First-principles data

Calculations on RbMgAs (P4/nmm) with hybrid DFT (HSE06) yield a calculated smallest valence-to-conduction band separation at the same k-point of 1.85 eV.
Calculations on Co1 Na4 O3 (Cc) with DFT (r2SCAN) yield a formation energy per atom of -1.39 eV per atom.
With DFT (r2SCAN), we obtain for LiV2B6 (P6/mmm) an atomic volume of 8.2 Å³/atom.
Calculations on CaLaScO4 (Cmc21) with DFT (PBE) yield a formation energy per atom of -3.27 eV per atom.